First-principles data

compound  space group  theory  E_f [eV atom⁻¹]
Y₂Sr₂Ge₂O  I4/mmm  r2SCAN meta-GGA  -1.6
Na2Sc2TiSe6  C2/m  r2SCAN meta-GGA  -1.7
Mn₄VHf  R3m  r2SCAN meta-GGA  0.0
KReF5  C2/c  r2SCAN meta-GGA  -2.6
AgLa₂CsS₄  Cmcm  r2SCAN+rVV10  -1.9
Cs4IrO4  I4/m  r2SCAN+rVV10  -1.4
Ga₃PdCa₂  Cm  r2SCAN meta-GGA  -0.7
CoMnP₂O₈  P1  r2SCAN+U  -2.1
La₂PbBr₈  C2/m  r2SCAN+rVV10  -1.9
OsLi₄O₅  I4/m  r2SCAN meta-GGA  -1.8
RhBa₃  C2/m  r2SCAN+rVV10  -0.2
RhZrHf₄  P4/mmm  r2SCAN meta-GGA  -0.3
Zn₇Mg₂Sr₃  R3̄m  r2SCAN meta-GGA  -0.2
ZnFe₄Nb  F4̄3m  r2SCAN meta-GGA  0.0
Ni₂Ba₅  C2/c  r2SCAN meta-GGA  0.1
Fe₃MnCa₄O₁₀  P2₁/c  r2SCAN+U  -2.5